First-principles data

When the reaction HCl* + O* → OH* + Cl* on Si-terminated CoSi2(111) is calculated with harmonic transition-state theory on RPBE//rev-vdW-DF2, the log₁₀(k1/s⁻¹), forward step, per site with θ = 1 for each adsorbed reactant, T = 200 °C is 12.7, the log₁₀(k1/s⁻¹), forward step, per site with θ = 1 for each adsorbed reactant, T = 300 °C is 12.8, the log₁₀(k1/s⁻¹), forward step, per site with θ = 1 for each adsorbed reactant, T = 400 °C is 12.8 and the log10 of the reverse rate constant in s⁻¹ at 300 °C, per site at unit coverages is 4.3.